DFT results

Al4Ru5Mn [P4/mmm] / PBEsol / density of states within about 0.2 eV of the Fermi level: 0.734 states/eV per atom / spin polarisation near the Fermi level: 19.67 % / largest spin moment on one atom: 2.489 μB / magnetocrystalline anisotropy (positive for an easy axis): 0.000 meV/atom / magnetocrystalline anisotropy per volume (positive for an easy axis): -0.004 MJ/m³ / orbital moment of the most magnetic element: 0.024 μB
Y2WMoSi2C [Cm], -2% uniaxial strain along [001] / SOGGA11 / density of states within about 0.2 eV of the Fermi level: 0.287 states/eV per atom / energy relative to the unstrained cell: 3.817 meV/atom / uniaxial stress, positive in tension: -3.239 GPa
Ir3AgCu4 [Pmm2] / r²SCAN / density of states within about 0.2 eV of the Fermi level: 0.831 states/eV per atom
CuCo [P-3m1] / LDA / density of states within about 0.2 eV of the Fermi level: 0.763 states/eV per atom / spin polarisation near the Fermi level: -52.35 % / largest spin moment on one atom: 1.585 μB / magnetocrystalline anisotropy (positive for an easy axis): 0.023 meV/atom / magnetocrystalline anisotropy per volume (positive for an easy axis): 0.353 MJ/m³ / orbital moment of the most magnetic element: 0.077 μB
Pt5Cr3 [P4/mmm] / LDA / density of states within about 0.2 eV of the Fermi level: 1.374 states/eV per atom / spin polarisation near the Fermi level: 8.82 % / largest spin moment on one atom: 0.384 μB
B19 PtV, +2.4% uniaxial strain along [100] / LDA (remark: doubtful: the average over energy may be far from the value at the Fermi level itself, and can even change the other way) / density of states within about 0.2 eV of the Fermi level: 0.953 states/eV per atom
ordered VSe1.5Te0.5 [R3m] / MN15-L / density of states within about 0.2 eV of the Fermi level: 0.253 states/eV per atom / spin polarisation near the Fermi level: 64.06 % / largest spin moment on one atom: 1.623 μB
BiZnCaSb [I4/mmm] / LDA / density of states within about 0.2 eV of the Fermi level: 0.177 states/eV per atom
gray arsenic, +4.5% uniaxial strain along [11-20], other dimensions held / HSE06+D3(BJ) (remark: doubtful: the k-mesh, or the interpolation on it, may be too coarse) / density of states within about 0.2 eV of the Fermi level: 0.046 states/eV per atom
IrAg2Br6 [Fm-3m] / AM05 / density of states within about 0.2 eV of the Fermi level: 0.687 states/eV per atom
Al3Rh5 [Cmmm] / LDA / density of states within about 0.2 eV of the Fermi level: 0.666 states/eV per atom
AlCu4Ag2 [R3m] / r²SCAN / density of states within about 0.2 eV of the Fermi level: 0.274 states/eV per atom
ZnAuY4 [P4/mmm], -1.2% biaxial strain in the (001) plane / BEEF-vdW / density of states within about 0.2 eV of the Fermi level: 1.563 states/eV per atom / energy relative to the unstrained cell: 1.794 meV/atom / mean in-plane stress, positive in tension: -0.970 GPa
VNbTaN3 [P3m1] / SCAN / density of states within about 0.2 eV of the Fermi level: 0.089 states/eV per atom
Al3CuCo3 [R3m], +3% uniaxial strain along [0001], other dimensions held / PBEsol (remark: doubtful) / density of states within about 0.2 eV of the Fermi level: 0.707 states/eV per atom / spin polarisation near the Fermi level: -32.33 % / largest spin moment on one atom: 1.730 μB / energy relative to the unstrained cell: 9.473 meV/atom / uniaxial stress, positive in tension: 7.814 GPa
Sn4CuAuPd2 [P-3m1] / r²SCAN (remark: doubtful) / density of states within about 0.2 eV of the Fermi level: 0.355 states/eV per atom
Au7CoSi2 [I4/mmm], on the lattice of CoPt7Si2 / MS0 (remark: doubtful) / density of states within about 0.2 eV of the Fermi level: 0.359 states/eV per atom / spin polarisation near the Fermi level: -13.41 %
IrPt2Al4 [C2/m] / r²SCAN / density of states within about 0.2 eV of the Fermi level: 0.305 states/eV per atom
Ga2NiCo3 [P-3m1], on the lattice of Rh3NiGa2 / r²SCAN / density of states within about 0.2 eV of the Fermi level: 1.066 states/eV per atom / spin polarisation near the Fermi level: -63.20 % / largest spin moment on one atom: 1.479 μB
3R-tantalum diselenide, at 8 GPa / rev-vdW-DF2 / density of states within about 0.2 eV of the Fermi level: 0.764 states/eV per atom / mean Fermi velocity: 2.954 10⁵ m/s
WC-type zirconium monotelluride, +1.5% uniaxial strain along [1-100] / AM05 (remark: doubtful: the average over energy may be far from the value at the Fermi level itself, and can even change the other way) / density of states within about 0.2 eV of the Fermi level: 0.173 states/eV per atom
RuSe2 [P42/mnm] / LAK (remark: doubtful: the average over energy may be far from the value at the Fermi level itself, and can even change the other way) / density of states within about 0.2 eV of the Fermi level: 0.532 states/eV per atom
Cu7Nb [Fm-3m] / r2SCAN-L / density of states within about 0.2 eV of the Fermi level: 0.995 states/eV per atom / largest spin moment on one atom: 0.000 μB
Cr3N2 [R-3c] / MS-PBEl / density of states within about 0.2 eV of the Fermi level: 0.922 states/eV per atom